Simulation summary

a-Al$_2$O$_3$ with an OH site density of 7.2 sites/nm², H2O adsorbed on a full inhibitor layer of acetylacetone (enol) (bound by Hacac + OH* → C5H7O2* + H2O; 3.6 per nm²), 1.11 nm² of surface per supercell; r2SCAN+rVV10 (remark: this method missed its lab check on layers' densities and losses; one patch of a glass that a learned potential made; the slab has a lower form); adsorption energy for molecular (undissociated) adsorption, negative if favorable -0.89 eV
Mo(110) + (2×1)-O(3-fold hollow) at θ = 1/2, Mo(CO)6 adsorbed, 1.12 nm² of surface per supercell; optB88-vdW//r2SCAN+rVV10 (remark: not checked against measurements); adsorption energy for molecular (undissociated) adsorption, negative if favorable -0.56 eV
W(110) (clean surface), (cyclopentadienyl)tris(dimethylamido)hafnium adsorbed on a full inhibitor layer of benzenethiol (bound by PhSH → C6H5* + S* + ½ H2; 2.0 per nm²), 1.48 nm² of surface per supercell; rev-vdW-DF2//r2SCAN+rVV10 (remark: not checked against measurements); adsorption energy for molecular (undissociated) adsorption, negative if favorable -0.89 eV
clean germanium (100) surface with p(2×2) ordering of buckled dimers, BCl3 adsorbed, 1.28 nm² of surface per supercell; HSE06-D3(BJ)//r2SCAN+rVV10 (remark: not checked against measurements; the adsorbed molecule has a nearly broken bond); adsorption energy for molecular (undissociated) adsorption, negative if favorable -1.07 eV
a-Ta$_2$O$_5$ with an OH site density of 4.7 sites/nm², MoO2Cl2 adsorbed on a full inhibitor layer of aniline (bound by aniline + OH* → C6H6N* + H2O; 3.9 per nm²), less one molecule per cell,, 1.27 nm² of surface per supercell; rev-vdW-DF2//r2SCAN+rVV10 (remark: not checked against measurements; one patch of a glass that a learned potential made; the slab has a lower form); adsorption energy for molecular (undissociated) adsorption, negative if favorable -0.47 eV
Ru(0001) (clean surface), RuO4 adsorbed on a full inhibitor layer of aniline (bound by aniline → C6H6N* + ½ H2; 1.9 per nm²), less one molecule per cell,, 1.57 nm² of surface per supercell; optB88-vdW//r2SCAN+rVV10 (remark: not checked against measurements); adsorption energy for molecular (undissociated) adsorption, negative if favorable -4.22 eV
a-SiO$_2$ with an OH site density of 4.1 sites/nm², RuO4 adsorbed on a full inhibitor layer of benzotriazole (bound by benzotriazole + OH* → C6H4N3* + H2O; 2.1 per nm²), 1.45 nm² of surface per supercell; rev-vdW-DF2//r2SCAN+rVV10 (remark: not checked against measurements; one patch of a glass that a learned potential made; the slab has a lower form); adsorption energy for molecular (undissociated) adsorption, negative if favorable -0.51 eV
β-Si3N4(0001) with 6.0 OH and 6.0 NH per nm², tetrakis(dimethylamido)molybdenum adsorbed, 1.50 nm² cell; HSE06-D3(BJ)//r2SCAN+rVV10 (remark: not checked against measurements; the slab has a lower form); adsorption energy for molecular (undissociated) adsorption, negative if favorable -0.95 eV
amorphous HfO2 with 6.7 OH per nm², (2,4-dimethylpentadienyl)(ethylcyclopentadienyl)ruthenium adsorbed, 1.19 nm² cell; r2SCAN+rVV10 (remark: not checked against measurements; one patch of a glass that a learned potential made); adsorption energy for molecular (undissociated) adsorption, negative if favorable -1.43 eV
bare TiN(100) surface, RuO4 adsorbed on a full inhibitor layer of 3-hexyne (bound by hexyne → C6H9* + ½ H2; 2.8 per nm²), 1.78 nm² of surface per supercell; rev-vdW-DF2//r2SCAN+rVV10 (remark: not checked against measurements; its electronic state is in doubt); adsorption energy for molecular (undissociated) adsorption, negative if favorable -3.70 eV
a-WO$_3$ with 4.1 OH/nm² (W native oxide model), tetrakis(dimethylamido)hafnium adsorbed on a full inhibitor layer of trimethoxy(propyl)silane (bound by Si(nPr)(OMe)3 + H* → SiC5H13O2* + CH4O; 2.0 per nm²), less one molecule per cell,, 1.46 nm² of surface per supercell; optB88-vdW//r2SCAN+rVV10 (remark: not checked against measurements; one patch of a glass that a learned potential made); adsorption energy for molecular (undissociated) adsorption, negative if favorable -1.42 eV
AlN(0001) with 3/4 ML NH$_2$ and 1/4 ML NH$_3$ on the top-layer Al atoms, bis(tert-butylimido)bis(dimethylamido)molybdenum adsorbed, 1.00 nm² of surface per supercell; optB88-vdW//r2SCAN+rVV10 (remark: not checked against measurements; crowded by its periodic images; the polar slab has an unscreened field); adsorption energy for molecular (undissociated) adsorption, negative if favorable -1.28 eV
Cu(111) (clean surface), pentakis(dimethylamido)tantalum adsorbed on a full inhibitor layer of acetic acid (bound by AcOH → C2H3O2* + ½ H2; 6.7 per nm²), 1.48 nm² of surface per supercell; optB88-vdW//r2SCAN+rVV10 (remark: not checked against measurements); adsorption energy for molecular (undissociated) adsorption, negative if favorable -0.78 eV
hydroxylated m-ZrO$_2$($\bar{1}$11) with 4.5 × 10¹⁴ bridging OH/cm², bis(ethylcyclopentadienyl)ruthenium adsorbed on a full inhibitor layer of butanethiol (bound by BuSH + OH* → C4H9S* + H2O; 3.0 per nm²), less one molecule per cell,, 1.33 nm² of surface per supercell; HSE06-D3(BJ)//r2SCAN+rVV10 (remark: not checked against measurements; includes a rearrangement of the surface); adsorption energy for molecular (undissociated) adsorption, negative if favorable -1.31 eV
Cl-passivated Si(100)-2×1 with each dimer atom bonded to one Cl, methylsilane adsorbed, 1.18 nm² of surface per supercell; ωB97M-V//r2SCAN+rVV10 (remark: not checked against measurements); adsorption energy for molecular (undissociated) adsorption, negative if favorable -0.22 eV
Co(0001) (clean surface), bis(cyclopentadienyl)cobalt adsorbed on a full inhibitor layer of aniline (bound by aniline → C6H6N* + ½ H2; 2.0 per nm²), 1.47 nm² of surface per supercell; optB88-vdW//r2SCAN+rVV10 (remark: not checked against measurements; its electronic state is in doubt; the inhibitors move aside, over an unknown barrier); adsorption energy for molecular (undissociated) adsorption, negative if favorable -1.15 eV